Computed values

- Fe7Co4Ni3 (P4/mmm), at 4 GPa: r2SCAN+rVV10 computed E_g 0.0 eV
- hafnium zirconium oxide HfZr3O8 (No. 115), under biaxial strain of -1.6% in the (001) plane: DFT-HSE06 computed E_g 5.9 eV
- SbTaC2 (No. 156): PBE+D3(BJ) computed E_g 0.0 eV
- magnesium mercury sulfide MgHg3S4 (No. 6): DFT-r2SCAN (remark: doubtful) computed E_g 0.6 eV